crystal; case; theory; remark; Bader charge on the adsorbate (net) [e]; ΔWF on adsorption [eV]; maximum harmonic vibrational wavenumber of the adsorbate [cm-1]
Me-amd adsorbed on Ru(10-15) precovered with 23.6 B per nm²; 1.35 nm² cell, Me-amd: N,N'-dimethylacetamidinate; rev-vdW-DF2; "the surface itself rearranges; the layer rearranges into a higher form than its reference, and a lower one may exist; the search may have missed a lower arrangement of the layer"; -0.73; -1.51; 3065
SiH3SiH2SiH2 adsorbed on Si-terminated Mo3Si(110) precovered with 14.8 F per nm²; 1.35 nm² cell; rev-vdW-DF2; "the surface itself rearranges; the layer rearranges into a lower form than its reference; the layer has a lower arrangement that the search missed; may include a further rebuilding of the surface"; 0.10; -0.61; 2195